Simulation summary

| formula | symmetry | functional | result |
|---|---|---|---|
| Mg₂Sb | F-43m, #216 | DFT-r2SCAN | spectral width of the transparent region above the lowest plasmon frequency 0.00 eV; width of the energy window where the principal components of Re ε differ in sign 0.00 eV; C* (CIE L*C*h) 16; CIELAB L* 77; CIELAB red–green component -5; b* component in CIE L*a*b* color space -15 |
| KTa₂O₅ | I4₁/amd, #141 | DFT-r2SCAN | spectral width of the transparent region above the lowest plasmon frequency 2.12 eV; width of the energy window where the principal components of Re ε differ in sign 0.68 eV; C* (CIE L*C*h) 28; CIELAB L* 49; CIELAB red–green component -15; b* component in CIE L*a*b* color space 23 |
| NbBr₂F₂ | I4/mmm, #139 | DFT-r2SCAN | spectral width of the transparent region above the lowest plasmon frequency 1.20 eV; width of the energy window where the principal components of Re ε differ in sign 0.68 eV; C* (CIE L*C*h) 6; CIELAB L* 51; CIELAB red–green component 6; b* component in CIE L*a*b* color space 1 |
| TlTaSe2 | P-6m2 | r²SCAN+rVV10 | spectral width of the transparent region above the lowest plasmon frequency 0.00 eV; width of the energy window where the principal components of Re ε differ in sign 0.16 eV; C* (CIE L*C*h) 2; CIELAB L* 62; CIELAB red–green component 2; b* component in CIE L*a*b* color space 0.00 |
| Cu₃GaS₄ | I-42m, #121 | DFT-r2SCAN | spectral width of the transparent region above the lowest plasmon frequency 0.41 eV; width of the energy window where the principal components of Re ε differ in sign 0.00 eV; C* (CIE L*C*h) 16; CIELAB L* 30; CIELAB red–green component 14; b* component in CIE L*a*b* color space -9 |
| Na₂ScH₄ | R-3m, #166 | r²SCAN+rVV10 | spectral width of the transparent region above the lowest plasmon frequency 0.11 eV; width of the energy window where the principal components of Re ε differ in sign 0.73 eV; C* (CIE L*C*h) 16; CIELAB L* 56; CIELAB red–green component 10; b* component in CIE L*a*b* color space 12 |
| CsAu3 | P6/mmm | DFT-r2SCAN | spectral width of the transparent region above the lowest plasmon frequency 0.08 eV; width of the energy window where the principal components of Re ε differ in sign 0.40 eV; C* (CIE L*C*h) 5; CIELAB L* 71; CIELAB red–green component -5; b* component in CIE L*a*b* color space -1 |
| SrAgBr | P4/nmm, #129 | DFT-r2SCAN | spectral width of the transparent region above the lowest plasmon frequency 0.00 eV; width of the energy window where the principal components of Re ε differ in sign 1.79 eV; C* (CIE L*C*h) 22; CIELAB L* 77; CIELAB red–green component -9; b* component in CIE L*a*b* color space 20 |
| Rb₂C₆H | R-3m, #166 | r²SCAN+rVV10 | spectral width of the transparent region above the lowest plasmon frequency 0.99 eV; width of the energy window where the principal components of Re ε differ in sign 1.25 eV; C* (CIE L*C*h) 78; CIELAB L* 72; CIELAB red–green component -1; b* component in CIE L*a*b* color space 78 |
| LiAg₂Ge | Fm-3m, #225 | DFT-r2SCAN | spectral width of the transparent region above the lowest plasmon frequency 0.00 eV; width of the energy window where the principal components of Re ε differ in sign 0.00 eV; C* (CIE L*C*h) 15; CIELAB L* 64; CIELAB red–green component 10; b* component in CIE L*a*b* color space -11 |
| BaTi₂Nb₂O₆ | P4/mmm, #123 | r²SCAN+rVV10 | spectral width of the transparent region above the lowest plasmon frequency 0.00 eV; width of the energy window where the principal components of Re ε differ in sign 0.17 eV; C* (CIE L*C*h) 4; CIELAB L* 69; CIELAB red–green component -2; b* component in CIE L*a*b* color space 4 |
| Lu₂HBr₂ | R-3m, #166 | r²SCAN+rVV10 | spectral width of the transparent region above the lowest plasmon frequency 0.77 eV; width of the energy window where the principal components of Re ε differ in sign 0.27 eV; C* (CIE L*C*h) 7; CIELAB L* 61; CIELAB red–green component -1; b* component in CIE L*a*b* color space -7 |
| AgTcO₃ | Pm-3m, #221 | DFT-r2SCAN | spectral width of the transparent region above the lowest plasmon frequency 0.00 eV; width of the energy window where the principal components of Re ε differ in sign 0.00 eV; C* (CIE L*C*h) 5; CIELAB L* 59; CIELAB red–green component 4; b* component in CIE L*a*b* color space 3 |
| TaNbCCl₂ | R3m, #160 | r²SCAN+rVV10 | spectral width of the transparent region above the lowest plasmon frequency 0.11 eV; width of the energy window where the principal components of Re ε differ in sign 0.22 eV; C* (CIE L*C*h) 6; CIELAB L* 69; CIELAB red–green component -1; b* component in CIE L*a*b* color space -6 |
| WI₂F₆ | Fmm2, #42 | DFT-r2SCAN | spectral width of the transparent region above the lowest plasmon frequency 1.33 eV; width of the energy window where the principal components of Re ε differ in sign 1.54 eV; C* (CIE L*C*h) 9; CIELAB L* 51; CIELAB red–green component -9; b* component in CIE L*a*b* color space 3 |
| half-Heusler MgAuSn | F-43m, #216 | DFT-r2SCAN | spectral width of the transparent region above the lowest plasmon frequency 0.00 eV; width of the energy window where the principal components of Re ε differ in sign 0.00 eV; C* (CIE L*C*h) 41; CIELAB L* 58; CIELAB red–green component 38; b* component in CIE L*a*b* color space -16 |
| NbBr₂F | C2/m, #12 | DFT-r2SCAN | spectral width of the transparent region above the lowest plasmon frequency 3.14 eV; width of the energy window where the principal components of Re ε differ in sign 1.11 eV; C* (CIE L*C*h) 15; CIELAB L* 39; CIELAB red–green component -1; b* component in CIE L*a*b* color space -15 |
| TaNbN₂I₂ | Pmm2, #25 | r²SCAN+rVV10 | spectral width of the transparent region above the lowest plasmon frequency 0.13 eV; width of the energy window where the principal components of Re ε differ in sign 1.23 eV; C* (CIE L*C*h) 17; CIELAB L* 64; CIELAB red–green component 15; b* component in CIE L*a*b* color space 8 |
| CsPt₂Bi₂ | I4/mmm, #139 | r²SCAN+rVV10 | spectral width of the transparent region above the lowest plasmon frequency 0.00 eV; width of the energy window where the principal components of Re ε differ in sign 0.25 eV; C* (CIE L*C*h) 12; CIELAB L* 73; CIELAB red–green component -10; b* component in CIE L*a*b* color space 6 |
| CsKAu | Pnma | DFT-r2SCAN | spectral width of the transparent region above the lowest plasmon frequency 0.00 eV; width of the energy window where the principal components of Re ε differ in sign 0.00 eV; C* (CIE L*C*h) 55; CIELAB L* 62; CIELAB red–green component 27; b* component in CIE L*a*b* color space 48 |
| LuH₃ | P6₃/mmc, #194 | r²SCAN+rVV10 | spectral width of the transparent region above the lowest plasmon frequency 1.10 eV; width of the energy window where the principal components of Re ε differ in sign 0.28 eV; C* (CIE L*C*h) 2; CIELAB L* 60; CIELAB red–green component -2; b* component in CIE L*a*b* color space 0.00 |
| BaSr₃Pd | Pm-3m, #221 | DFT-r2SCAN | spectral width of the transparent region above the lowest plasmon frequency 0.00 eV; width of the energy window where the principal components of Re ε differ in sign 0.00 eV; C* (CIE L*C*h) 18; CIELAB L* 81; CIELAB red–green component -10; b* component in CIE L*a*b* color space 15 |
| RaAc₂Te₃S₃ | Pmmn, #59 | r²SCAN+rVV10 | spectral width of the transparent region above the lowest plasmon frequency 0.37 eV; width of the energy window where the principal components of Re ε differ in sign 2.21 eV; C* (CIE L*C*h) 56; CIELAB L* 79; CIELAB red–green component -5; b* component in CIE L*a*b* color space 56 |
| LuCoC₂ | Amm2, #38 | DFT-r2SCAN | spectral width of the transparent region above the lowest plasmon frequency 0.00 eV; smallest eigenvalue of the plasma frequency tensor 2.07 eV; plasmonic quality factor −ε_1/ε_2 at 633 nm 0.00 |
| K2NiF4-type Sr₂MoO₄ | - | r²SCAN+rVV10 | spectral width of the transparent region above the lowest plasmon frequency 0.16 eV; width of the energy window where the principal components of Re ε differ in sign 1.50 eV; C* (CIE L*C*h) 30; CIELAB L* 57; CIELAB red–green component -9; b* component in CIE L*a*b* color space 29 |
| Li₄H₃ | P-3m1, #164 | DFT-r2SCAN | spectral width of the transparent region above the lowest plasmon frequency 2.58 eV; width of the energy window where the principal components of Re ε differ in sign 1.71 eV; C* (CIE L*C*h) 49; CIELAB L* 47; CIELAB red–green component 45; b* component in CIE L*a*b* color space 21 |
| YZr₃S₆ | C2/m, #12 | DFT-r2SCAN | spectral width of the transparent region above the lowest plasmon frequency 0.49 eV; width of the energy window where the principal components of Re ε differ in sign 0.72 eV; C* (CIE L*C*h) 19; CIELAB L* 51; CIELAB red–green component -4; b* component in CIE L*a*b* color space -19 |
| YTa₂O₆ | Pmn2₁, #31 | DFT-r2SCAN | spectral width of the transparent region above the lowest plasmon frequency 3.02 eV; width of the energy window where the principal components of Re ε differ in sign 0.00 eV; C* (CIE L*C*h) 18; CIELAB L* 27; CIELAB red–green component 13; b* component in CIE L*a*b* color space -12 |
| Li₃Sn | Fm-3m, #225 | DFT-r2SCAN | spectral width of the transparent region above the lowest plasmon frequency 0.72 eV; width of the energy window where the principal components of Re ε differ in sign 0.00 eV; C* (CIE L*C*h) 67; CIELAB L* 50; CIELAB red–green component 66; b* component in CIE L*a*b* color space -13 |
| SrPbI | P4/nmm, #129 | r²SCAN+rVV10 | spectral width of the transparent region above the lowest plasmon frequency 0.00 eV; width of the energy window where the principal components of Re ε differ in sign 2.14 eV; C* (CIE L*C*h) 46; CIELAB L* 81; CIELAB red–green component -4; b* component in CIE L*a*b* color space 46 |
| RbAuC4 | P6/mmm | r²SCAN+rVV10 | spectral width of the transparent region above the lowest plasmon frequency 0.41 eV; width of the energy window where the principal components of Re ε differ in sign 1.23 eV; C* (CIE L*C*h) 10; CIELAB L* 54; CIELAB red–green component -10; b* component in CIE L*a*b* color space -3 |
| Ca₂ZnTe | Fm-3m, #225 | r²SCAN+rVV10 | spectral width of the transparent region above the lowest plasmon frequency 0.00 eV; width of the energy window where the principal components of Re ε differ in sign 0.00 eV; C* (CIE L*C*h) 25; CIELAB L* 72; CIELAB red–green component 10; b* component in CIE L*a*b* color space 23 |